At the transition-state theory on optB88-vdW//r²SCAN+rVV10 (no better than guessing on published processes) level, the initial uptake of dicarbonyl(cyclopentadienyl)(ethyl)ruthenium with no inhibitor on bare Ru(0001) as against amorphous Ta<sub>2</sub>O<sub>5</sub> with 4.7 × 10¹⁴ OH/cm² (precursor at 10 Pa) (remark: r2SCAN+rVV10 missed its lab check on sticking probabilities; first steps on ideal surfaces, not a film's selectivity; one patch of a glass that a learned potential made; the limits are for a further step that takes 1 s or no time; the slab has a lower form; this approach missed its lab check on selectivity; uptake on Ru(0001) may be too high) shows a log10 uptake-rate ratio, Ru(0001) over Ta<sub>2</sub>O<sub>5</sub>, at 150 °C (lower bound) of 0.0 and an upper limit of the common logarithm of the uptake rate on Ru(0001) divided by that on Ta<sub>2</sub>O<sub>5</sub>, 150 °C of 3.2.